CoFe<sub>2</sub> (No. 164) by r2SCAN -> average Bader charge of Fe 0.13 e, average Bader charge of Co -0.26 e
PdCoTa (No. 63) by r2SCAN -> average Bader charge of Ta 1.23 e, average Bader charge of Co -0.64 e, average Bader charge of Pd -0.59 e
AlSc<sub>2</sub>Si (No. 38) by r2SCAN -> average Bader charge of Sc 1.45 e, average Bader charge of Al -0.41 e, average Bader charge of Si -2.50 e
Ca1 Pa1 Rb2 Se4 (No. 10) by r²SCAN+rVV10 -> average Bader charge of Rb 0.79 e, average Bader charge of Ca 1.50 e, average Bader charge of Pa 2.12 e, average Bader charge of Se -1.30 e
Cu2 Mo1 O12 Sr4 W1 (No. 83) by r²SCAN+U -> average Bader charge of Sr 1.65 e, average Bader charge of Cu 1.28 e, average Bader charge of W 3.16 e, average Bader charge of Mo 2.88 e, average Bader charge of O -1.27 e
Pt<sub>8</sub>Co<sub>2</sub>V (No. 12) by r2SCAN -> average Bader charge of V 1.43 e, average Bader charge of Co 0.64 e, average Bader charge of Pt -0.34 e
In<sub>9</sub>Pt<sub>2</sub>Ba (No. 191) by r2SCAN -> average Bader charge of Ba 1.28 e, average Bader charge of Pt -1.30 e, average Bader charge of In 0.15 e
AlLa<sub>3</sub>C<sub>3</sub> (No. 51) by r²SCAN+rVV10 -> average Bader charge of La 1.52 e, average Bader charge of Al -0.20 e, average Bader charge of C -1.45 e
ZnNa<sub>2</sub>Si<sub>2</sub>O<sub>6</sub> (No. 43) by r2SCAN -> average Bader charge of Na 0.89 e, average Bader charge of Zn 1.33 e, average Bader charge of Si 3.32 e, average Bader charge of O -1.62 e
ThRa<sub>3</sub>Te<sub>7</sub> (No. 44) by r²SCAN+rVV10 -> average Bader charge of Ra 1.44 e, average Bader charge of Th 2.04 e, average Bader charge of Te -0.91 e
Bi<sub>2</sub>InKCs<sub>2</sub> (No. 72) by r²SCAN+rVV10 -> average Bader charge of Cs 0.69 e, average Bader charge of K 0.71 e, average Bader charge of In 0.29 e, average Bader charge of Bi -1.18 e
C<sub>11</sub>H<sub>15</sub>NO<sub>2</sub> (No. 4) by r²SCAN+rVV10 -> average Bader charge of C 0.16 e, average Bader charge of H 0.12 e, average Bader charge of O -1.19 e, average Bader charge of N -1.10 e
V<sub>11</sub>Ta<sub>2</sub> (No. 166) by r2SCAN -> average Bader charge of Ta 0.23 e, average Bader charge of V -0.04 e
PuHgKSe<sub>3</sub> (No. 63) by r²SCAN+rVV10 -> average Bader charge of K 0.83 e, average Bader charge of Hg 0.21 e, average Bader charge of Pu 1.72 e, average Bader charge of Se -0.92 e
In<sub>2</sub>La<sub>5</sub> (No. 15) by r2SCAN -> average Bader charge of La 0.64 e, average Bader charge of In -1.60 e
Ag2NiMnO4 (P2/m) by r²SCAN+U -> average Bader charge of Ag 0.54 e, average Bader charge of Ni 1.33 e, average Bader charge of Mn 1.99 e, average Bader charge of O -1.10 e